DFT results

PbRbSb [Imm2] (temperature: 600, doping: 20) was studied in r²SCAN, where its two-signed Seebeck coefficient at 600 K equals 371 μV/K and its ratio of the best axis's power factor to that of a mix of grains, with holes equals 2.99.
Within Boltzmann transport in two models of scattering (r2SCAN's bands fitted to HSE06's, with spin-orbit coupling), PbTe [R-3m] (temperature: 600, bands: hse06, doping: 20) is found to have a two-signed Seebeck coefficient at 600 K of -2 μV/K.
Bi2CaLi4 [R-3m] was studied in Boltzmann transport in two models of scattering (r2SCAN's bands fitted to HSE06's, with spin-orbit coupling), where its two-signed Seebeck coefficient at 600 K equals 0 μV/K.
Within GGA-PBE, Nd3CaON3 [P4/mmm] (temperature: 600, doping: 20) is found to have a two-signed Seebeck coefficient at 600 K of 0 μV/K and a ratio of the best axis's power factor to that of a mix of grains, with holes of 1.41.
Within r²SCAN, TiSe3 [P21/m] (temperature: 600, doping: 21) is found to have a two-signed Seebeck coefficient at 600 K of 62 μV/K.
Within Boltzmann transport in two models of scattering (r2SCAN's bands fitted to HSE06's, with spin-orbit coupling), Bi2ICl [C2/m] (temperature: 600, bands: hse06, doping: 20) is found to have a two-signed Seebeck coefficient at 600 K of -2 μV/K.
Within Boltzmann transport in two models of scattering (r2SCAN's bands fitted to HSE06's, with spin-orbit coupling), TaKTe2 [P6_3/mmc] (temperature: 600, bands: hse06, doping: 20) is found to have a two-signed Seebeck coefficient at 600 K of 213 μV/K.